Simulation summary

We ran r²SCAN on YHfN2F (space group #164) and found that its formation enthalpy is -2.53 eV atom⁻¹.

When Ta2SiC (space group #194) is calculated with r²SCAN, the formation enthalpy is -0.57 eV atom⁻¹.

We ran r²SCAN on Y2Zr2Cu2O (space group #139) and found that its formation enthalpy is -1.02 eV atom⁻¹.

We ran r²SCAN on ScTaB3 (space group #63) and found that its formation enthalpy is -0.89 eV atom⁻¹.

We ran r²SCAN on BiScHf2O8 (space group #3) and found that its formation enthalpy is -2.95 eV atom⁻¹.

We ran r²SCAN on Ca4PbTi3O12 (space group P-1) and found that its formation enthalpy is -3.04 eV atom⁻¹.

We ran r²SCAN on Na2ZnSiS4 (space group I-4) and found that its formation enthalpy is -1.12 eV atom⁻¹.

We ran r²SCAN on Mn5B6 (space group #65) and found that its formation enthalpy is -0.42 eV atom⁻¹.

We ran r²SCAN on YU2C3 (space group #139) and found that its formation enthalpy is -0.33 eV atom⁻¹.

We ran r²SCAN on ZnSiTeO6 (space group #149) and found that its formation enthalpy is -1.78 eV atom⁻¹.

When ditantalum silicide (space group #189) is calculated with r²SCAN, the formation enthalpy is -0.47 eV atom⁻¹. Measurements on Ta2Si (tetragonal, I4/mcm) find a formation enthalpy of -125.6 kJ/mol.

We ran r²SCAN on ZrReSi (space group P4122) and found that its formation enthalpy is -0.63 eV atom⁻¹.